Computed values

Task: estimate the PBEsol result for a (110)-oriented film of AgLi (~13 Å thick, outermost Li replaced by Ti).
Answer: magnetic moment per atom 0.10 μ_B/atom

Task: estimate the LDA result for the (110) surface plane of L10 NiCo (5.1 Å thin film).
Answer: magnetic moment per atom 1.20 μ_B/atom

Q: What does PBEsol give for the (010) surface plane of CuNa2F4 (space group #14) (4.6 Å thin film)?
A: The magnetic moment per atom is 0.14 μ_B/atom.

Task: estimate the PBEsol result for the (0001) surface plane of dhcp Co (13.9 Å thin film).
Answer: magnetic moment per atom 1.59 μ_B/atom

Q: What does PBEsol give for the (11-20) surface of RhCo (space group R-3m) (6.5 Å film)?
A: The magnetic moment per atom is 1.21 μ_B/atom.

Task: estimate the PBEsol result for R-phase FeBiO3 (remark: not the ground state).
Answer: magnetic moment per atom 0.87 μ_B/atom
When FeBiO3 (perovskite) is measured, the saturation moment per atom is 0.01 μB (in a saturating field, 5 K, weak ferromagnetism of canted antiferromagnet, epitaxial film, SQUID magnetometry).

Task: estimate the LDA result for the (10-10) surface of SmTe (space group P63/mmc) (3.8 Å film).
Answer: magnetic moment per atom 3.00 μ_B/atom

Q: What does r2SCAN give for a (100)-oriented film of Ni5Pd (approximately 8 Å thick, {110} in cubic notation, with platinum replacing the outermost nickel)?
A: The magnetic moment per atom is 0.53 μ_B/atom.

Q: What does PBEsol give for Ni7Pt5Mn4 (space group #35) (remark: doubtful)?
A: The magnetic moment per atom is 1.12 μ_B/atom.

Task: estimate the PBEsol result for the (001) surface plane of Cu3Co2 (space group #71) (18.9 Å thin film).
Answer: magnetic moment per atom 0.62 μ_B/atom

Q: What does PBEsol give for the (11-20) surface plane of AgCo (space group #187) (8.0 Å thin film)?
A: The magnetic moment per atom is 0.88 μ_B/atom.

Task: estimate the PBE result for B2 FeCo.
Answer: magnetic moment per atom 2.23 μ_B/atom
Measurements on it find a saturation moment per atom of 2.5 μB (0 K).

Task: estimate the PBEsol result for the (111) surface plane of Cu3Co (space group #221) (6.1 Å thin film).
Answer: magnetic moment per atom 0.31 μ_B/atom

Task: estimate the PBE result for the (111) surface plane of L12 FePd3 (11.2 Å thin film) (remark: doubtful).
Answer: magnetic moment per atom 1.04 μ_B/atom

Q: What does PBEsol give for the (11-20) surface plane of TiKS2 (space group #166) (7.3 Å thin film)?
A: The magnetic moment per atom is 0.21 μ_B/atom.

Task: estimate the PBE result for the (110) surface plane of PtCo2Fe3 (space group #123) (5.9 Å thin film).
Answer: magnetic moment per atom 2.10 μ_B/atom